Simulation summary

formula; space group; theory; volume [Å³ per atom]
HfNbSn2Te8; Cm; LDA; 29